Q: What does r²SCAN give for ordered In1.5Ga0.5O3 [R3]?
A: The unit cell dimension a is 5.379 Å, the c lattice constant is 14.23 Å, the D_calc is 7.125 g cm⁻³ and the mean nearest-neighbour distance is 2.045 Å.

Task: estimate the r²SCAN result for BInN2 [P-4m2] (+1.5% [001] uniaxial strain).
Answer: unit cell dimension a 2.920 Å, c lattice constant 4.730 Å, D_calc 6.326 g cm⁻³, mean nearest-neighbour distance 1.787 Å, shortest B–X distance (X in the first shell) 1.675 Å and longest B bond length in the first coordination shell 1.675 Å